Simulation summary

formula & space group & case & functional & magnetic moment per atom [μ_B/atom] \\
\hline
CrTi$_4$NbN$_6$ & #164 & under uniaxial strain of +1% in the [0001] direction & HSE06 hybrid DFT & 0.16 \\
VSnS$_4$ & #156 & +1% biaxial strain parallel to (0001) & r2SCAN+rVV10 & 0.17 \\